YSH [#194]; HSE06; calculated bandgap 2.90 eV
Sr6ZrO8 [Fm-3m], +1.5% uniaxial strain along [111]; CAM-B3LYP; calculated bandgap 8.29 eV
vanadium molybdenum fluoride (VMoF6) [#148], uniaxial strain ∥ [11-20]: +1.5%; MACE-MPA-0 (machine-learned potential); E(ε) − E(0) 0.434 meV per atom; uniaxial stress σ (positive in tension) 0.645 GPa
indium aluminum arsenide (InAl2As3) [#44]; PET-MAD-S 1.6 (machine-learned potential); cell volume per atom 24.6 Å³ per atom
Ta-Ru-Rh-Ga compound TaRuRhGa [#216], lattice fixed to that of ZrRuRhGa; TPSS; density of states within about 0.2 eV of the Fermi energy 0.994 states/eV per atom; Fermi-surface average of vF 2.323 10⁵ m/s
OsGaIn [I4mm]; PET-OMat-S (machine-learned potential) (remark: without LO-TO splitting); ω_max(Γ) 214 cm^-1
Si7C [P-4m2], +0.5% biaxial strain in the (001) plane; GFN1-xTB (tight binding); cell volume per atom 18.9 Å³ per atom
Pb7S2Se2Te3 [#166]; LDA (remark: doubtful); conduction-band effective mass 0.13 m_0
Zr2PdAuCu2In2 [#115], lattice fixed to that of Zr2PdNiCu2In2; HSE06; density of states within about 0.2 eV of the Fermi energy 0.174 states/eV per atom
tantalum zirconium molybdenum carbide (Ta2ZrMoC4) [#47]; PET-OMat-S (machine-learned potential) (remark: without LO-TO splitting); ω_max(Γ) 639 cm^-1
In2Ga3P3As2 [R3m]; HISS; calculated bandgap 1.31 eV
Sb4Al4NAs7 [#160]; PET-OMat-S (machine-learned potential); E_form -0.02 eV per atom
Sr-Mg-Al compound SrMg6Al2 [#123]; OFR2; density of states within about 0.2 eV of the Fermi energy 0.388 states/eV per atom
calcium indium sulfide (Ca2In2S5) [#164], (0001) biaxial strain, ε = +0.8%; HSE06+D3; lattice parameter a 4.048 Å; lattice parameter c 16.16 Å; volumetric mass density 3.404 g/cc; average nearest-neighbor distance 2.549 Å; shortest In–neighbor distance in the first coordination shell 2.362 Å; maximum distance from In to its first-shell neighbors 2.547 Å
LuNiSiN [#129]; r2SCAN; resistivity ρ at 300 K 26.6 μΩ cm
Sc-Zr-Ni compound ScZrNi2 [#38]; r2SCAN; cell volume per atom 16.4 Å³ per atom